Formula	Method	Remark	Result
the reaction CF3CO* → CF2CO* + F* on Ru(0001)	harmonic transition-state theory on rev-vdW-DF2	this method missed its lab check on barriers	log10 of the forward rate constant in s⁻¹ (200 °C) 5.2; log10 of the forward rate constant in s⁻¹ (300 °C) 6.5; log10 of the forward rate constant in s⁻¹ (400 °C) 7.5; log10 of the backward rate constant in s⁻¹ (300 °C, per site at unit coverages) 2.1
reaction Mo(C2H5)Cp2Cl* → Mo(C2H4)Cp2Cl* + H* on Mo(110)	harmonic transition-state theory on optB88-vdW//rev-vdW-DF2	the same calculation in rev-vdW-DF2 missed its lab check on barriers; the barrier may be far too high, as the path may not begin at the reactant's lowest pose; only an estimate, as no saddle converged	log10 of the forward rate constant in s⁻¹ (200 °C) 8.7; log10 of the forward rate constant in s⁻¹ (300 °C) 9.4; log10 of the forward rate constant in s⁻¹ (400 °C) 10.0